Computed values

| compound | system | functional | remark | result |
|---|---|---|---|---|
| clean Ru(0001) surface | TiBr4 adsorbed on a full inhibitor layer of aniline (bound by aniline → C6H6N* + ½ H2; 1.9 per nm²), less one molecule per cell,, 1.57 nm² supercell | transition-state theory on rev-vdW-DF2//r²SCAN+rVV10 | not checked against measurements; a better pose may have been missed; with estimated vibrations | Arrhenius activation energy of molecular desorption (400 °C) 1.06 eV; log10 of the rate constant of molecular desorption in s⁻¹ (250 °C) 7.3; log10 of the rate constant of molecular desorption in s⁻¹ (400 °C) 9.6; log10 of the rate constant of molecular desorption in s⁻¹ (550 °C) 11.0 |
| amorphous SiO2 with 4.1 OH per nm² | reaction O-H* + RuO4 → O-RuO3(OH)* at a full inhibitor layer of (dimethylamino)dimethyl(octyl)silane (bound by SiMe2(nOct)(NMe2) + H* → SiC10H23* + C2H7N; 2.8 per nm²), less one molecule per cell,, 1.45 nm² cell | HSE06-D3(BJ)//r²SCAN+rVV10 | not checked against measurements; an unconfirmed saddle; one patch of a glass that a learned potential made; the reference layer relaxed to a lower form; the slab has a lower form | transition-state energy (relative to the separated reactants) 0.98 eV; activation barrier (from the adsorbed state) 1.47 eV; shift of the transition-state energy by the inhibitor (inhibited less uninhibited surface, each at its best site) 0.17 eV |
| amorphous HfO₂ film surface with an areal OH density of 6.7/nm² | trimethylgallium adsorbed on a full inhibitor layer of butanethiol (bound by BuSH + OH* → C4H9S* + H2O; 3.3 per nm²), less one molecule per cell,, 1.19 nm² supercell | transition-state theory on rev-vdW-DF2//r²SCAN+rVV10 | not checked against measurements; one patch of a glass that a learned potential made; with estimated vibrations | Arrhenius activation energy of molecular desorption (250 °C) 0.80 eV; log10 of the rate constant of molecular desorption in s⁻¹ (150 °C) 9.6; log10 of the rate constant of molecular desorption in s⁻¹ (250 °C) 11.4; log10 of the rate constant of molecular desorption in s⁻¹ (350 °C) 12.7 |
| clean Cu(111) surface | reaction [C2H2N3]* + Ru(tmm)(CO)3 → [C2H2N3]Ru(tmm)(CO)2* + CO (Ru(tmm)(CO)3 = tricarbonyl(trimethylenemethane)ruthenium) at a full inhibitor layer of 1,2,4-triazole (bound by triazole → C2H2N3* + ½ H2; 5.4 per nm²), 1.48 nm² supercell | r²SCAN+rVV10 | not checked against measurements | reaction energy (from the separated reactants to the adsorbed products) 0.23 eV; reaction energy (from the separated reactants to the separated products) 0.53 eV |
| TiN(111) surface with a full O monolayer at bulk-continuation N sites, one in three O present as O-H | WCl5 adsorbed, 0.93 nm² supercell | RPBE//r²SCAN+rVV10 | not checked against measurements; crowded by its periodic images; includes a surface proton's move; the adsorbed molecule is an ion | molecular adsorption energy (negative if bound) -0.13 eV |
| bare W(110) | reaction LaCp3 → C15H14La* + H* (by C-H scission; LaCp3 = tris(cyclopentadienyl)lanthanum) at a full inhibitor layer of butanethiol (bound by BuSH → C4H9S* + ½ H2; 6.1 per nm²), 1.48 nm² cell, gas at 10 Pa | transition-state theory on r²SCAN+rVV10 | not checked against measurements; from a constrained structure, not a true saddle; the final products' energy is unknown; the inhibitors move aside, over an unknown barrier; with estimated vibrations | log10 of the net rate per site in s⁻¹, ignoring competing reactions (150 °C) -80.7; log10 of the net rate per site in s⁻¹, ignoring competing reactions (250 °C) -65.8; log10 of the net rate per site in s⁻¹, ignoring competing reactions (350 °C) -55.7 |